Calculated properties

Calculations on gaseous ZnEt(NMe2) (name: (dimethylamido)(ethyl)zinc) with binary-encounter-Bethe (BEB) theory on Hartree-Fock orbitals with an ωB97M-V threshold (remark: this method missed its lab check) yield a maximum total ionisation cross section by electron impact of 16.6 Å².

Calculations on gaseous CHF2CH2 (name: 2,2-difluoroethyl radical) with binary-encounter-Bethe (BEB) theory on G0W0 levels//ωB97X-D3(BJ) (remark: this method missed its lab check) yield a maximum total ionisation cross section by electron impact of 6.95 Å².

Calculations on gaseous Nb(OH)4 (name: tetrahydroxoniobium) with binary-encounter-Bethe (BEB) theory on G0W0 levels//ωB97X-D3(BJ) (remark: not checked against measurements) yield a maximum total ionisation cross section by electron impact of 13.7 Å² and an incident electron energy at maximum ionization cross section of 87 eV.

Calculations on gaseous CCl2 (name: dichloromethylene) with binary-encounter-Bethe (BEB) theory on G0W0 levels//ωB97X-D3(BJ) (remark: this method missed its lab check) yield a maximum total ionisation cross section by electron impact of 8.53 Å².

Calculations on gaseous In(MeCp) (name: (methylcyclopentadienyl)indium) with binary-encounter-Bethe (BEB) theory on Hartree-Fock orbitals with an ωB97M-V threshold (remark: this method missed its lab check) yield a maximum total ionisation cross section by electron impact of 18.1 Å².

Calculations on gaseous WCl2(OH) (name: dichloro(hydroxo)tungsten) with binary-encounter-Bethe (BEB) theory on G0W0 levels//ωB97X-D3(BJ) (remark: not checked against measurements) yield a maximum total ionisation cross section by electron impact of 14.4 Å² and an incident electron energy at maximum ionization cross section of 71 eV.

With binary-encounter-Bethe (BEB) theory on G0W0 levels//ωB97X-D3(BJ), we obtain for gaseous (CF3)2C=CH2 (name: hexafluoroisobutene) (remark: this method missed its lab check) a maximum total ionisation cross section by electron impact of 13.7 Å².

With binary-encounter-Bethe (BEB) theory on Hartree-Fock orbitals with an ωB97M-V threshold, we obtain for gaseous SnMe3(SiCl3) (name: trimethyl(trichlorosilyl)tin) (remark: this method missed its lab check) a maximum total ionisation cross section by electron impact of 24.1 Å².